At the r2SCAN molecular dynamics level, the recoil ejection of SiF2 from the surface of initially bare Si(100), with buckled dimers (p(2×2)), then modified (added HF: 5.1 per nm²) (kick along the outward normal to the group SiF2 as a whole, which has 2 Si-Si bonds to the surface and whose Si lies 1.37 Å below the highest atom, 1.18 nm² cell at 0 K, one trajectory after a recoil of 5.607 eV) shows a displacement of the most displaced slab atom as the departing SiF2 clears the surface of 1.01 Å.